Calculated properties

formula, symmetry, case, theory, remark, highest-frequency Γ mode without LO–TO splitting [cm⁻¹]
BaSrNb2O6, P4/mmm, -, MACE-MPA-0 (machine-learned potential), without LO-TO splitting, 576
Al3InN4, Pm-3m, at 9 GPa, DFT (LDA), without LO-TO splitting, 794